{"formula": "beta-SiC", "case": "vacancy–oxygen complex (V_Si–O_C), 3C polytype, charge 0, spin 1, about C3v symmetry, nucleus: C with 4 Si at 1.88 to 1.91 Å, 2.98 Å from the atom with the most spin, mean of 6 alike", "xc": "PBEsol on HSE06 geometries", "isotropic ¹³C hyperfine coupling constant [MHz]": 5.90, "anisotropic ¹³C HFC A_aniso (A∥ = A_iso + 2A_aniso) [MHz]": 1.85, "spin density integrated over the atom's Voronoi cell [electrons]": 0.034}